HgSe₂Te₂Zn₃ (Amm2) by GGA-PBEsol => average electron effective mass 0.04 mₑ
4H(b)-tantalum diselenide, -2.4% strain along [112̄0], no Poisson relaxation by vdW-DF2 => calculated band gap E_g 0.0 eV [experiment: unstrained TaSe2 (phase not stated): band gap 0 eV (a metal, no gap)]
In₃La₂S₆Y (C2/m), +1.5% (010) biaxial strain by HSE => unit-cell parameter a 7.313 angstrom, cell length b 12.35 angstrom, cell length c 7.952 angstrom, D_calc 4.388 g/cm^3, average nearest-neighbor distance 2.903 angstrom, minimum first-shell coordination distance d_min of S 2.759 angstrom
ordered Hf₀.₅Zr₀.₅O₃ (Pm) by r²SCAN+D3(BJ) => atomic volume 11 Å3/atom
AlMnPb (P4/nmm), in the MnAlGe lattice by GGA-PBEsol => average nearest-neighbor distance 2.449 angstrom, mean distance between the lead site and the 9 closest atoms 2.693 angstrom
Hf2WCr2Mo (C2/m) by RPA@r²SCAN => enthalpy of formation -0.1 eV per atom
F₆In₂MnZn (Fm3̄m) by r²SCAN (remark: without LO-TO splitting) => highest optical phonon frequency at Γ 472 cm⁻¹
CuRu₃Y₂ (R3̄m), +1.2% (0001) biaxial strain by WC => DOS near E_F (about ±0.2 eV) 1.122 states/eV per atom
Mg4IrPdIn2 (P-6m2) by LDA => enthalpy of formation -0.4 eV per atom
LiSe₂V (R3m), +1.5% (0001) biaxial strain, out-of-plane dimension fixed by PET-OMAD-S (machine-learned potential) => energy relative to the unstrained structure 4.044 meV per atom, average in-plane normal stress (+ tensile, − compressive) 2.590 GPa
CrB-type GeY by HSE => atomic volume 23 Å3/atom
ordered Ta₀.₅Nb₀.₅Sn₂ (I422) by r²SCAN => atomic volume 22 Å3/atom
BaFeNO₅ (Cm) by PBE+U => enthalpy of formation -1.7 eV per atom
PtAl4Sn (P4/mmm) by PET-OMat-S (machine-learned potential) => min. optical phonon freq. at Γ (imag. as negative) 63.74 cm⁻¹
AgCo₄Ta₃ (P3m1) by PET-OMat-S (machine-learned potential) => enthalpy of formation 0.3 eV per atom
LiOsF6 (R-3) by evGW@r²SCAN => calculated band gap E_g 7.0 eV
NSiTi₂ (R3̄m) by HSE (remark: without LO-TO splitting) => highest optical phonon frequency at Γ 628 cm⁻¹
Cd₂Se₂TeZn (P3m1) by LDA => atomic volume 27 Å3/atom
AuCuO (P2₁/m), +0.5% (100) biaxial strain by HSEsol => calculated lowest direct bandgap 1.452 eV
CdCu₂Y₂ (P4/mbm) by r²SCAN => enthalpy of formation -0.3 eV per atom
AgBa₂Cu₄Sb₃ (P4̄m2) by GGA-PBEsol (remark: doubtful) => DOS near E_F (about ±0.2 eV) 0.293 states/eV per atom
CuK₅P₂ (R3̄m) by PET-OMat-S (machine-learned potential) => min. optical phonon freq. at Γ (imag. as negative) 56.64 cm⁻¹
CuInO₃SSr₂ (P4/nmm) by SG4 => directionally averaged hole effective mass (harmonic mean) 0.919 mₑ, median optical transition energy 6.105 eV
Ga₂La (P6/mmm) by GGA-PBEsol => min. optical phonon freq. at Γ (imag. as negative) 49.82 cm⁻¹
Bi₂MgSn₂ (R3̄m) by r²SCAN+D3(BJ) => DOS near E_F (about ±0.2 eV) 0.285 states/eV per atom
Sn₂Se₃ (tin sesquiselenide) (R3̄) by r²SCAN => enthalpy of formation -0.4 eV per atom
MgCd2HgS4 (P3m1) by GGA-PBEsol => min. optical phonon freq. at Γ (imag. as negative) 27.70 cm⁻¹
LaSb (lanthanum antimonide) (P6₃/mmc) by GGA-PBEsol => energy relative to the Pm3̄m phase 74.79 meV per atom
CoNi3Si8 (Cmmm), +0.75% biaxial strain in the (010) plane by SevenNet-l3i5 (machine-learned potential) => energy relative to the unstrained structure 0.438 meV per atom, average in-plane normal stress (+ tensile, − compressive) 0.735 GPa
Ba₂GeS₂Se₂ (P2₁/m) by GLLB-SC (remark: doubtful) => directionally averaged hole effective mass (harmonic mean) 0.510 mₑ
Al₂BaO₆Zr (R32) by rigid-ion Morse (force field) (remark: without LO-TO splitting) => highest optical phonon frequency at Γ 866 cm⁻¹
Pt₃SSe₃Te₂ (Cm), -1% (001) biaxial strain by GGA-PBEsol => first-shell S bond distance (max.) 2.419 angstrom, out-of-plane strain ε_⊥ for the (001) orientation 1.637 %